Computed values

## m-HfO$_2$, Bi$_{Hf}$ center, total magnetization (μB): 0 for q = +1, 1 for q = 0
HSE results
remark: one charge is never the lowest (negative U); such barriers missed their lab check, and real ones can be far lower
classical activation energy for electron capture at charge +1, from the CC diagram: 1.29 eV
Marcus electron-capture barrier, q = +1: 1.40 eV

## bare Co(0001), reaction [C4H9S]* + MoO2Cl2 → Cl* + [C4H9S]MoO2Cl* at a full inhibitor layer of butanethiol (bound by BuSH → C4H9S* + ½ H2; 6.1 per nm²), less one molecule per cell,, 1.47 nm² cell, gas at 10 Pa
transition-state theory on rev-vdW-DF2//r2SCAN+rVV10 results
remark: not checked against measurements; a higher saddle may lie on the way; no saddle was found; the products lie above the transition state; with estimated vibrations
log10 of the site-normalized forward reaction rate in s⁻¹ at 400 °C, treating the reaction as irreversible: 4.2

## unpassivated clean GaAs(110) surface, reaction SiH4(g) → SiH3* + H* (dissociative adsorption; SiH3 goes to the As atom and H to the Ga atom) at two top atoms that surface each other across a trough (bare Ga and bare As), A = 1.35 nm² per surface cell
HSE06-D3(BJ)//r2SCAN+rVV10 results
remark: r2SCAN+rVV10 missed its lab check on barriers
E$_a$ (relative to the adsorbed state): 0.47 eV
transition state energy with respect to the isolated reactants: 0.01 eV
reverse activation energy: 0.43 eV
maximum uphill energy along the reaction pathway, from any state to any later one: 0.47 eV

## the gas-phase dissociation PF2Cl → PF2 + Cl
PBE0-D3(BJ)//ωB97X-D3(BJ) results
remark: not checked against measurements
bond cleavage energy at 0 K: 3.65 eV

## amorphous Ta$_2$O$_5$ surface with an OH density of 4.7 nm⁻², reaction O-[C5H13O2Si]* + Ru(EtCp)2 → O-Ru(EtCp)* + [C5H13O2Si]EtCp (Ru(EtCp)2 = bis(ethylcyclopentadienyl)ruthenium) at a full inhibitor layer of trimethoxy(propyl)silane (bound by Si(nPr)(OMe)3 + H* → SiC5H13O2* + CH4O; 1.6 per nm²), less one molecule per cell,, surface cell area 1.27 nm², p = 10 Pa
transition-state theory on rev-vdW-DF2//r2SCAN+rVV10 results
remark: not checked against measurements; from a constrained structure, not a true saddle; one patch of a glass that a learned potential made; the final products' energy is unknown; the slab has a lower form; with estimated vibrations
log10 of the net rate per site in s⁻¹ at 150 °C, ignoring competing reactions: -54.7
log10 of the net rate per site in s⁻¹ at 250 °C, ignoring competing reactions: -44.7
log10 of the net rate per site in s⁻¹ at 350 °C, ignoring competing reactions: -37.9

## amorphous InGaZnO4, O atom (bonded to 2 In and 2 Ga; 3.27 Å from the defect) at an O vacancy (charge 0; the missing O was bonded to 1 In, 1 Ga and 2 Zn; nearest metals Ga at 1.5 Å, Zn at 1.7 Å, In at 2.3 Å, Zn at 2.6 Å and Zn at 3.3 Å)
LAK on r2SCAN geometries results
remark: such values missed their lab check; a learned potential made the glass
¹⁷O C_Q: 3.29 MHz

## adsorbed CCCHO on Ru(10-15)
rev-vdW-DF2 results
remark: this method missed its lab check
ΔE$_f$ (vs. CH$_4$(g), H$_2$O(g), H$_2$(g)): 2.99 eV

## aqueous cleavage of the Si-O bond of SiF3-OSi(CH3)3 (a cluster model of a silylated oxide or low-k film) by H3PO4, plus 3 explicit H2O, etchant conc. 1 M, proceeding associatively
PBE0-D3(BJ)/SMD//B3LYP-D4 results
remark: this method missed its lab check
Gibbs free energy barrier at 25 °C (largest rise from the reactants or any preceding minimum): 55.6 kJ mol⁻¹
common logarithm of the transition-state theory (TST) rate per bond per second in 1 molar etchant at 25 °C: 3.1

## RuAl (Pm-3m, #221), bound C–vacancy pair, with the vacancy on the Al site,, C coordination: 4 Ru + 1 Al, vacancy E$_f$ included, C ref.: CH$_4$ with H$_2$ evolved, Al ref.: pure element
PBEsol on rescaled r2SCAN geometries results
remark: not checked against measurements
solution energy E$_{sol}$ excluding zero-point energy: 5.14 eV
dissolution energy with r2SCAN zero-point correction: 4.59 eV

## trigonal Te (P3121), interstitial Si
HSE results
remark: a lower state may be missing; a charge may not be stable; a further charge may be stable; this method missed its lab check
highest thermodynamically stable charge state: 2 e
lowest value of q among the stable charge states: -2 e

## adsorbed CHCCHCHCHC on Ir(111)
r2SCAN+rVV10//rev-vdW-DF2 results
remark: the same calculation in rev-vdW-DF2 missed its lab check
E$_{form}$ using CH$_4$ gas and H$_2$ gas as references: 5.74 eV

## substrate-free Hf$_{0.5}$Zr$_{0.5}$O$_2$ film with a thickness of 8 cation layers, cut parallel to the (011) plane of the polar Pca21 crystal, polar axis c, Hf and Zr in alternate planes, in-plane lattice relaxed, with areas as cut, with 1 × (OH⁻ added on the positive face and H⁺ added on the negative face) per 37 Å² cell
one-shot HSE06 on r2SCAN+rVV10 orbitals and geometries results
remark: not checked against measurements; rough, as the bare film leaves this phase
ΔE per surface charge pair added by H$_2$O uptake, vs. the bare slab (negative if favorable): 0.626 eV

## formation of iPr-amd* and BH$_2$* from BH$_2$N(C(CH$_3$)(NCH(CH$_3$)$_2$))(CH(CH$_3$)$_2$)* on the (111) surface of copper, iPr-amd: N,N'-diisopropylacetamidinate
optB88-vdW//rev-vdW-DF2 results
remark: the same calculation in rev-vdW-DF2 missed its lab check
intrinsic activation energy of the surface step, from the adsorbed reactant: 1.18 eV
apparent activation energy relative to the gas-phase reactant: 0.04 eV

## gas-phase reaction Al(N(CH3)2)(C2H5)2 → AlH(N(CH3)2)(C2H5) + C2H4
RPBE//PBE0-D3(BJ) results
remark: the same calculation in ωB97M-V missed its lab check
reaction enthalpy at 298 K: 90.6 kJ mol⁻¹

## α-cristobalite SiO$_2$(101) surface with 4.9 single silanol groups/nm², reaction O-AlMe2* + OH → O-AlMe(CH2)* + H2O (hydrogen abstraction by a radical; following O-H* + AlMe3 → O-AlMe2* + CH4; the grafted Al is bonded to one O and one OH of the surface), in-plane supercell area of 1.63 nm²
HSE06-D3(BJ)//r2SCAN+rVV10 results
remark: not checked against measurements; no saddle was found
overall barrier height including desorption, max(E$_j$ − E$_i$) over all states i and later states j: 0.17 eV

## Si (Fd-3m), recoiling Si atom, bonded to 4 Si, 144-atom cell at 0 K, kicked along [1 -0.62 0.12], 43° from pointing at a bonded neighbour, on a line that passes 1.0 Å from the Si atom 3.7 Å ahead, one trajectory after a recoil of 17.2 eV
RPBE on r2SCAN geometries results
remark: not checked against measurements
maximum potential energy along the trajectory relative to the perfect crystal: 13.43 eV

## gas-phase dissociative electron attachment e⁻ + SnH2Et2 → SnH2Et + C2H5⁻
ωB97M-V//ωB97X-D3(BJ) results
remark: not checked against measurements
0 K thermochemical threshold energy: 2.97 eV

## β-Si$_3$N$_4$(0001) with surface densities of 6.0 nm⁻² for NH$_2$ and 6.0 nm⁻² for NH, band of the N-H stretch of weakly hydrogen-bonded NH bonded to two Si (one mode per cell) at the reacting site before the step N-H* + SiH3(NiPr2) → N-SiH3* + HNiPr2, in-plane cell area of 1.5 nm²
GGA-PBEsol results
remark: not checked against measurements; rough, from few k-points
total in-plane IR intensity per cell (both components added): 430 km/mol

## vertical heterostructure of one HfS$_2$ monolayer on one polar α-In$_2$Se$_3$-type Ga$_2$S$_3$ monolayer, 1×1/1×1 interface, polar sheet strained to commensurability, its P toward HfS$_2$, contact on its CN = 4 side
r2SCAN+rVV10 results
remark: not checked against measurements
interlayer binding energy E$_b$: 16.61 meV Å⁻²
distance from the top atomic plane of the lower layer to the bottom atomic plane of the upper layer: 3.080 angstrom
electrostatic potential difference (top vacuum minus bottom vacuum): 1.536 V
charge transfer in electrons from the polar layer to HfS$_2$: 0.64 ×10¹² cm⁻²

## short-circuited Ru(0001)/wurtzite Al$_{0.86}$Sc$_{0.14}$N(0001)/Ru(0001) capacitor, 8-cation-layer film, minority cations ordered in zigzag chains, hcp-Ru electrodes strained to the film lattice, monodomain model with sharp interfaces
r2SCAN+rVV10 results
remark: not checked against measurements
out-of-plane zero-field polarization of the structure at the film center, relative to the layered hexagonal phase: 124.5 μC/cm2
electric displacement at the centre of the film: 125.3 μC/cm2
out-of-plane lattice strain in the center of the film relative to bulk under the same in-plane strain: 0.1 %
bulk ⟨Δz⟩ (mean out-of-plane polar cation–anion offset): 0.56 angstrom

## gaseous VO(NH2)⁺, doublet, cation of: amidooxovanadium
ωB97X-D3(BJ) results
Hirshfeld charge of the vanadium atom: 1.07 e
Hirshfeld charge of the oxygen atom: -0.19 e
q$_{Hirshfeld}$(NH2 ligand): 0.12 e
unpaired spin population on vanadium from Hirshfeld analysis: 1.16
unpaired spin population on oxygen from Hirshfeld analysis: -0.08
Hirshfeld spin population of the amido group: -0.08

## reaction Ti(N(CH3)2)3(Cp)* + H* → Ti(N(CH3)2)3* + CpH* on Al-terminated γ-TiAl(110)
RPBE//rev-vdW-DF2 results
remark: may include the slab's own magnetism; the program warned about an electronic state; only an estimate, as no saddle converged
E$_{TS}$ − E$_{IS}$, with the reactants adsorbed separately as the initial state: 2.36 eV

## an O vacancy holding one H in amorphous In-Ga oxide (In:Ga = 2:1), charge -1, with H bonded to In at 1.88 Å, In at 2.07 Å, and 2.55 Å from the nearest O
r²SCAN results
remark: a learned potential made the glass; this method's wavenumbers just missed their lab check
maximum harmonic vibrational wavenumber of H: 1358 cm⁻¹
Bader charge on H: -0.50 e

## bare Rh(111), Si atom (in ISi; bonded to I, and to 3 Rh of the surface) of reacted SiI4 (split into ISi (on Rh) and 3 × I (on Rh)), coverage 1.01 per nm²
RPBE ΔSCF on r2SCAN+rVV10 geometries results
remark: its lab check passed, but had no case like this; other products may be lower
Si 2p3/2 XPS peak position on a Fermi-referenced binding-energy scale calibrated with one measured line: 99.43 eV

## first transition state in the aqueous oxidation of the Si-H bond of SiF3-H by peracetic acid, 3 further explicit waters, etchant at 1 mol/L, multistep oxidation; at this point: Si-O forms and H transfer
B3LYP-D4/C-PCM results
Si(central)–H(leaving) bond length: 1.454 angstrom
imaginary-mode frequency ν$_i$ (magnitude): 68 cm⁻¹
r(Si–O, forming): 2.210 angstrom
entering group–reaction centre–leaving group angle: 82 °

## amorphous 4:2:3 indium-gallium-zinc oxide, In atom (neighbours O at 2.11, 2.13, 2.14 and 2.22 Å; nearest metal Ga at 3.14 Å; 1.69 Å from the defect) with the most spin in its sphere at an O vacancy holding one H (charge 0; as H on metal; the missing O was bonded to 1 In, 1 Ga and 2 Zn; nearest metals In at 1.7 Å, In at 2.2 Å, In at 2.3 Å, Zn at 2.9 Å and Ga at 3.4 Å)
r²SCAN results
remark: a learned potential made the glass; this form is never the stable one in HSE06
s-projected atomic spin population (PAW sphere): 0.074 electrons
p contribution to the atom's net spin in its projector augmented-wave (PAW) sphere: 0.075 electrons
local d spin magnetization in the PAW sphere: 0.009 electrons

## SiC(0001) (4H polytype, otherwise H-capped), band of the Si-H stretch of SiH bonded to three C (one mode per cell) at the reacting site before the step Cl* + H* → HCl(g) (at two neighbouring top atoms (Si-Cl and Si-H)), in-plane cell area of 1.0 nm²
GGA-PBEsol results
wave number (harmonic): 2123 cm⁻¹

## amorphous 2:2:1 indium-gallium-zinc oxide, In atom (bonded to 6 O; 4.00 Å from the defect) at interstitial H (charge -1; as a hydroxyl; nearest metals Zn at 2.4 Å, In at 2.7 Å, In at 2.8 Å, Ga at 2.9 Å and In at 3.1 Å)
LAK on r2SCAN geometries results
remark: such values missed their lab check, which had only other elements; a learned potential made the glass; metals trap two of the electrons, and in HSE06 such forms are almost never as stable as charge +1
C_Q(¹¹⁵In): -139 MHz

## amorphous 2:1:3 indium-gallium-zinc oxide, Zn atom (bonded to 4 O; 3.51 Å from the defect) at an O vacancy (charge +2; the missing O was bonded to 1 In, 1 Ga and 2 Zn; nearest metals Zn at 1.8 Å, In at 2.1 Å, Zn at 2.5 Å, Ga at 2.7 Å and Zn at 3.1 Å)
LAK on r2SCAN geometries results
remark: such values missed their lab check; a learned potential made the glass; includes a lasting rearrangement of the glass
⁶⁷Zn NMR quadrupolar coupling parameter C_Q: 31.6 MHz

## first transition state in the aqueous cleavage of the Si-C bond of Si(OH)F2-CH2SiH3 (a cluster model of SiC or SiCO) by HF, 3 further explicit waters, etchant at 1 mol/L, associative path; at this point: Si-F forms and 2 H transfers
ωB97M-V/SMD//B3LYP-D4 results
Si-C Wiberg bond order (bond to the leaving group): 0.79
IAO-derived charge of the silicon center: 1.91 e
IAO partial charge of the leaving carbon atom: -1.13 e
WBI(Si–F, forming): 0.20

## Ni/Si-terminated NiSi(111) with adsorbed cyclo-CH(SiCl$_2$)CHCHCHCH
RPBE//rev-vdW-DF2 results
remark: the same calculation in rev-vdW-DF2 missed its lab check
formation energy with HCl(g), SiH$_4$(g), CH$_4$(g) and H$_2$(g) as reference species: 4.56 eV

## the gas-phase dissociative electron attachment e⁻ + AuMe(C2H4) → AuMe⁻ + C2H4
r2SCAN-D4//ωB97X-D3(BJ) results
remark: not checked against measurements
0 K thermochemical threshold energy: 0.63 eV